First-principles data

Calculations on BaSrSn₆ [#187] with r2SCAN yield a mass per unit volume of 6.27 g cm⁻³, an energy relative to competing phases of 51 meV atom⁻¹, an atomisation energy per atom of 3.36 eV/atom and an electronic density of states at the Fermi level N(E_F) of 0.37 per eV per atom.
Calculations on Mg2PdH6 [Fm-3m] with r2SCAN yield a mass per unit volume of 3.73 g cm⁻³, an energy relative to competing phases of 222 meV atom⁻¹, an atomisation energy per atom of 2.42 eV/atom and an electronic density of states at the Fermi level N(E_F) of 0.10 per eV per atom.
With PBEsol, we obtain for LiInGa [#51] a mass per unit volume of 5.59 g cm⁻³ and an electronic density of states at the Fermi level N(E_F) of 0.29 per eV per atom.
Calculations on Ti₂IrGa [#225] with PBE yield a mass per unit volume of 9.52 g cm⁻³, an energy relative to competing phases of 132 meV atom⁻¹, an atomisation energy per atom of 5.66 eV/atom and an electronic density of states at the Fermi level N(E_F) of 1.73 per eV per atom.
Calculations on LiCuIn₂O₄ [#164] with r2SCAN yield a mass per unit volume of 6.18 g cm⁻³, an energy relative to competing phases of 29 meV atom⁻¹ and an atomisation energy per atom of 4.33 eV/atom.
Calculations on GaS [#12] with r2SCAN+rVV10 yield a mass per unit volume of 3.95 g cm⁻³, an energy relative to competing phases of 73 meV atom⁻¹ and an atomisation energy per atom of 3.76 eV/atom. In the lab, GaS (hexagonal (lamellar), P63/mmc) shows a density of 3.86 g/cm³.
With r2SCAN, we obtain for PtSnS [#29] a mass per unit volume of 9.82 g cm⁻³, an energy relative to competing phases of -106 meV atom⁻¹ and an atomisation energy per atom of 4.63 eV/atom. In the lab, PtSnS (orthorhombic) shows a density of 10.06 g/cm³ (X-ray density).
With r2SCAN, we obtain for CaHg₂Cd₃ [#191] a mass per unit volume of 8.82 g cm⁻³, an atomisation energy per atom of 1.24 eV/atom and an electronic density of states at the Fermi level N(E_F) of 0.425 per eV per atom.
With rev-vdW-DF2, we obtain for SnGeF₄ [#5] a mass per unit volume of 4.37 g cm⁻³.
With r2SCAN, we obtain for ZnAu₂O₄ [#15] a mass per unit volume of 10.37 g cm⁻³ and an atomisation energy per atom of 3.37 eV/atom.
With r2SCAN, we obtain for LuCoB₂ [#62] a mass per unit volume of 9.86 g cm⁻³, an atomisation energy per atom of 5.93 eV/atom and an electronic density of states at the Fermi level N(E_F) of 0.24 per eV per atom.
With r2SCAN, we obtain for rock salt LaTe [#225] a mass per unit volume of 6.46 g cm⁻³, an energy relative to competing phases of -105 meV atom⁻¹, an atomisation energy per atom of 4.94 eV/atom and an electronic density of states at the Fermi level N(E_F) of 0.71 per eV per atom. As measured, LaTe (Fm-3m) has a density of 6.68 g/cm³ (cubic, theoretical density).
With r2SCAN, we obtain for LuRhO₃ perovskite a mass per unit volume of 9.79 g cm⁻³, an energy relative to competing phases of -32 meV atom⁻¹ and an atomisation energy per atom of 6.07 eV/atom.
Calculations on Lu₄Pt₃Si [#31] with r2SCAN yield a mass per unit volume of 13.11 g cm⁻³, an energy relative to competing phases of 23 meV atom⁻¹, an atomisation energy per atom of 6.10 eV/atom and an electronic density of states at the Fermi level N(E_F) of 0.43 per eV per atom.
With r2SCAN+rVV10, we obtain for ScInS₂Cl₂ [#25] a mass per unit volume of 3.47 g cm⁻³ and an atomisation energy per atom of 4.29 eV/atom.
With r2SCAN+U, we obtain for KBaCoF₆ [#216] a mass per unit volume of 4.50 g cm⁻³ and an energy relative to competing phases of -10 meV atom⁻¹.
With r2SCAN, we obtain for Hf₂TcIr [#123] a mass per unit volume of 15.60 g cm⁻³, an energy relative to competing phases of 45 meV atom⁻¹, an atomisation energy per atom of 7.41 eV/atom and an electronic density of states at the Fermi level N(E_F) of 0.32 per eV per atom.
Calculations on MnPu₂N₃ [#71] with r2SCAN yield a mass per unit volume of 12.28 g cm⁻³, an energy relative to competing phases of -107 meV atom⁻¹, an atomisation energy per atom of 5.38 eV/atom and an electronic density of states at the Fermi level N(E_F) of 0.49 per eV per atom.
With r2SCAN, we obtain for LiYSiO₄ [#33] a mass per unit volume of 3.73 g cm⁻³, an energy relative to competing phases of 16 meV atom⁻¹ and an atomisation energy per atom of 6.36 eV/atom.
Calculations on SrCaTiO₄ [#107] with r2SCAN yield a mass per unit volume of 4.37 g cm⁻³, an energy relative to competing phases of 53 meV atom⁻¹ and an atomisation energy per atom of 6.18 eV/atom.
Calculations on CsLa₂Te₃ [#187] with BEEF-vdW yield a mass per unit volume of 5.24 g cm⁻³ and an electronic density of states at the Fermi level N(E_F) of 0.30 per eV per atom.
Calculations on TiTaCN [#160] with r2SCAN yield a mass per unit volume of 10.22 g cm⁻³, an atomisation energy per atom of 7.51 eV/atom and an electronic density of states at the Fermi level N(E_F) of 0.377 per eV per atom.
With r2SCAN, we obtain for CaRu₂As₂ [#139] a mass per unit volume of 7.19 g cm⁻³, an energy relative to competing phases of -85 meV atom⁻¹, an atomisation energy per atom of 4.82 eV/atom and an electronic density of states at the Fermi level N(E_F) of 0.27 per eV per atom.
Calculations on In₃I₂Cl [#63] with r2SCAN+rVV10 yield a mass per unit volume of 5.27 g cm⁻³, an energy relative to competing phases of 12 meV atom⁻¹ and an atomisation energy per atom of 2.70 eV/atom.